First-principles data

amorphous InGaZnO4 quenched at 3 K/ps, Ga atom (bonded to 4 O; 1.95 Å from the defect) at an O vacancy holding one H (charge +1; as H on metal; the missing O was bonded to 2 Ga and 1 Zn; nearest metals Ga at 1.8 Å, Ga at 2.0 Å, Zn at 2.7 Å, Zn at 2.9 Å and Zn at 3.2 Å) by DFT (r2SCAN) (remark: such values missed their lab check; a learned potential made the glass) -> ⁷¹Ga quadrupolar coupling constant C_Q 17.5 MHz, electric field gradient asymmetry parameter 0.42
CSi (No. 216), (111) coherent twin boundary, a rotation twin, under 3% compressive strain along the plane's normal, counting the work against that constant stress, repeated every 34 Å by DFT (r2SCAN) (remark: not checked against measurements) -> computed Eg without the fault 1.465 eV
atomic Cl on the Al-terminated θ-CuAl2(001) surface, 1.4 Cl atoms/nm², most stable site by rev-vdW-DF2 -> maximum host-atom displacement 0.43 Å, energy cost of distorting the host lattice 0.14 eV
OH-terminated amorphous TiO2 (4.1 OH nm⁻²), reaction O-H* + HfCl4 → O-HfCl3* + HCl, 1.46 nm² cell, gas at 10 Pa by transition-state theory on HSE06-D3(BJ)//r²SCAN+rVV10 (remark: not checked against measurements; one patch of a glass that a learned potential made; with estimated vibrations) -> Arrhenius-form activation energy for release of the gaseous product from the surface at 250 °C 0.48 eV, lg(k_des/s⁻¹) for gaseous product desorption, T = 250 °C 11.2
β-Ga2O3 (C2/m) with Ge on 8.33% of the Ga sites (3.2×10²¹ cm⁻³), periodic array of neutral dopants, site beside 4 O, at the undoped r2SCAN lattice, site symmetry m, no spin-orbit coupling by HSE06 on r²SCAN geometries (remark: this method missed its lab check; another form is close in energy, and other methods may prefer it) -> optical band gap widening of the undoped host with the same number of electrons in the rigid-band model 1.958 eV, optical mass m_opt of the unperturbed host bands filled to the same electron concentration 0.564 m_e, bare plasma energy for the same number of electrons in the rigid bands of the undoped host 2.78 eV
amorphous In-Ga-Zn oxide (In:Ga:Zn = 2:1:3), O atom (bonded to 2 In and 1 Ga; 2.68 Å from the defect) at interstitial H (charge -1; as a hydroxyl; nearest metals Zn at 2.4 Å, Zn at 2.6 Å, In at 2.7 Å, In at 2.7 Å and Zn at 2.8 Å) by LAK on r²SCAN geometries (remark: such values missed their lab check; a learned potential made the glass; it may ionize in a larger cell; metals trap two of the electrons, and in HSE06 such forms are almost never as stable as charge +1; includes a lasting rearrangement of the glass) -> ¹⁷O quadrupole coupling constant (C_Q) 4.17 MHz
the reactant complex of the gas-phase ligand exchange MoCl4 + SiH2I2 → MoCl3I + SiH2ClI, triplet by ωB97X-D3(BJ) -> ΔS(298 K, 1 bar) relative to separated reactants -157.4 J/(mol K), sum of Hirshfeld charges on the atoms of the first reactant -0.18 e, fragment spin population of reactant 1 1.97
InF3(01-12), reaction InI* + 2 F* → In vacancy + InF2I(g) at a top In atom (originally bonded to 6 F), 1.17 nm² cell by RPBE//r²SCAN+rVV10 (remark: not checked against measurements) -> desorption energy (E_des) of the etch product 2.79 eV
gaseous SiH2Cl2⁺, doublet, cation of: dichlorosilane (DCS) by ωB97X-D3(BJ) -> Si(center)–H(ligand) distance 1.462 Å, Si(center)–Cl(ligand) distance 2.090 Å, Cl-Si-Cl bond angle 78 deg, θ_Cl-Si-H 112 deg, H-Si-H bond angle 122 deg
α-quartz SiO2(0001) with 9.7 geminal silanols per nm², etch step (*O)SiCl3 + HF(g) → *OH + SiCl3F(g) (HF breaking the last Si-O back bond; once the site has reacted with 1 HCl), 1.44 nm² cell by r²SCAN+rVV10 -> zero-point energy correction to the barrier relative to the adsorbed reactant -0.09 eV, ΔZPE (separated reactants → TS) -0.01 eV, zero-point energy correction to the adsorption energy prior to reaction 0.08 eV, ZPE correction to the reaction energy (separated reactants → separated products) 0.08 eV
OH-terminated amorphous HfO2 (6.7 OH nm⁻²), reaction O-H* + HfCp(NMe2)3 → O-Hf(C5H5)(NMe2)2* + HNMe2 (HfCp(NMe2)3 = (cyclopentadienyl)tris(dimethylamido)hafnium) at a full inhibitor layer of 3-hexyne (bound by hexyne + H* → C6H11*; 2.5 per nm²), less one molecule per cell,, 1.19 nm² cell by r²SCAN+rVV10 (remark: not checked against measurements; one patch of a glass that a learned potential made) -> saddle-point energy relative to the isolated reactants -0.35 eV, energy barrier with respect to the adsorbed state 0.73 eV, change in transition-state energy due to the inhibitor (inhibited − uninhibited, most favorable site on each) 1.38 eV
gas-phase dissociative electron attachment e⁻ + SiH2(OEt) → SiH(OEt) + H⁻ by ωB97M-V//ωB97X-D3(BJ) (remark: not checked against measurements) -> thermodynamic energy threshold E_thr at 0 K 1.41 eV
interstitial H in amorphous In-Ga oxide (In:Ga = 1:5), 180-atom sample no. 7, Fermi level at the conduction band minimum, against ½H2 by HISS (remark: a learned potential made the glass; not checked against measurements) -> E_f at the most stable site (q = +1) -0.32 eV, defect formation energy at the lowest-energy site (q = -1, only the hydride counted for q = -1) 0.07 eV
amorphous In-Ga-Zn oxide (In:Ga:Zn = 1:1:4), Zn atom (neighbours O at 1.93, 2.01 and 2.02 Å; H at 1.68 and 1.99 Å; nearest metal Zn at 2.65 Å; 1.68 Å from the defect) at an O vacancy holding two H (charge +1; as two H on metals; the missing O was bonded to 1 In and 3 Zn; nearest metals Zn at 1.8 Å, Zn at 1.9 Å, Zn at 2.1 Å, In at 2.6 Å and Ga at 3.2 Å) by HSE06 on r²SCAN geometries (remark: a learned potential made the glass; the isotropic part lacks core polarization; this form is never the stable one in HSE06) -> zinc-67 isotropic hyperfine constant -4.7 MHz, principal ⁶⁷Zn HFCC (smallest in magnitude) -5.6 MHz, principal ⁶⁷Zn hyperfine coupling constant of intermediate magnitude 8.2 MHz, largest-magnitude ⁶⁷Zn A-tensor principal component -16.7 MHz
NTi (No. 225), Li interstitial (Li_i) by DFT (r2SCAN) (remark: not checked against measurements) -> Li defect formation energy (reference: elemental bulk Li) 4.13 eV
Be-substituted ZnO in the rocksalt structure (Be cation-site fraction 4.17%), stress-free, one quasi-random Zn46Be2O48 cell by DFT (LDA) (remark: the same calculation in r2SCAN+rVV10 missed its lab check) -> relative energy (wurtzite phase = 0) 253.9 meV per formula unit